Crystal  Case  Functional  Remark  Result
CH3CH(CH3)CH2C(CH3)CH3* dissociation to CH3CH(CH3)CHC(CH3)CH3* + H* at the (10-15) surface of ruthenium  -  harmonic transition-state theory on r²SCAN+rVV10//rev-vdW-DF2  the same calculation in rev-vdW-DF2 missed its lab check on barriers  log10 of the forward rate constant in s⁻¹ (200 °C) 12.9; log10 of the forward rate constant in s⁻¹ (300 °C) 13.1; log10 of the forward rate constant in s⁻¹ (400 °C) 13.1; log10 of the backward rate constant in s⁻¹ (300 °C, per site at unit coverages) 5.6
CH3CCCCH* dissociation to CH2CCCCH* + H* at the (110) surface of molybdenum  -  harmonic transition-state theory on optB88-vdW//rev-vdW-DF2  the same calculation in rev-vdW-DF2 missed its lab check on barriers  log10 of the forward rate constant in s⁻¹ (200 °C) 6.9; log10 of the forward rate constant in s⁻¹ (300 °C) 7.9; log10 of the forward rate constant in s⁻¹ (400 °C) 8.7; log10 of the backward rate constant in s⁻¹ (300 °C, per site at unit coverages) 7.5; log10 of the reaction probability per collision from the gas (300 °C) 0.0
reaction Ir(hfac)* → Ir(CF3C(O)CC(CF3)O)* + H* on Ir(211)  hfac: hexafluoroacetylacetonate  harmonic transition-state theory on r²SCAN+rVV10//rev-vdW-DF2  the same calculation in rev-vdW-DF2 missed its lab check on barriers  log10 of the forward rate constant in s⁻¹ (200 °C) 7.1; log10 of the forward rate constant in s⁻¹ (300 °C) 8.2; log10 of the forward rate constant in s⁻¹ (400 °C) 9.0; log10 of the backward rate constant in s⁻¹ (300 °C, per site at unit coverages) 5.4
Al(CH3CH(CH2)CH3)F* decomposition to Al(CH3CH(CH2)CH3)* + F* on the aluminum-terminated (100) surface of RuAl  -  harmonic transition-state theory on r²SCAN+rVV10//rev-vdW-DF2  the same calculation in rev-vdW-DF2 missed its lab check on barriers  log10 of the forward rate constant in s⁻¹ (200 °C) 1.6; log10 of the forward rate constant in s⁻¹ (300 °C) 3.6; log10 of the forward rate constant in s⁻¹ (400 °C) 5.0; log10 of the backward rate constant in s⁻¹ (300 °C, per site at unit coverages) 10.8
reaction SiHCl* → SiCl* + H* on Si-terminated ZrSi2(021) (axes c < a < b)  -  harmonic transition-state theory on r²SCAN+rVV10//rev-vdW-DF2  the same calculation in rev-vdW-DF2 missed its lab check on barriers; the barrier may be too low, as DFT didn't follow the whole path  log10 of the forward rate constant in s⁻¹ (200 °C) 11.4; log10 of the forward rate constant in s⁻¹ (300 °C) 11.7; log10 of the forward rate constant in s⁻¹ (400 °C) 11.8; log10 of the backward rate constant in s⁻¹ (300 °C, per site at unit coverages) 5.8
breakdown of surface-bound CH3 to adsorbed CH2 and one H adatom on rhodium (111) precovered with 6.0 × 10¹⁴ CH3/cm²  1.01 nm² cell  harmonic transition-state theory on RPBE//rev-vdW-DF2  the search may have missed a lower arrangement of the layer  log10 of the forward rate constant in s⁻¹ (200 °C) 11.2; log10 of the forward rate constant in s⁻¹ (300 °C) 11.5; log10 of the forward rate constant in s⁻¹ (400 °C) 11.7; log10 of the backward rate constant in s⁻¹ (300 °C, per site at unit coverages) 8.3
dissociation of adsorbed CH3CH2CH2CH2 into adsorbed CH3CH2CH2CH and H on Ni/Si-terminated NiSi(010) (b < a < c setting)  -  harmonic transition-state theory on rev-vdW-DF2  this method missed its lab check on barriers  log10 of the forward rate constant in s⁻¹ (200 °C) -0.5; log10 of the forward rate constant in s⁻¹ (300 °C) 1.9; log10 of the forward rate constant in s⁻¹ (400 °C) 3.6; log10 of the backward rate constant in s⁻¹ (300 °C, per site at unit coverages) 0.8
surface reaction Mo(NH3)I(ads) → MoI(ads) + NH3(ads) on Mo/N-terminated β-Mo2N(001)  -  harmonic transition-state theory on r²SCAN+rVV10//rev-vdW-DF2  the same calculation in rev-vdW-DF2 missed its lab check on barriers  log10 of the forward rate constant in s⁻¹ (200 °C) 4.6; log10 of the forward rate constant in s⁻¹ (300 °C) 6.0; log10 of the forward rate constant in s⁻¹ (400 °C) 7.0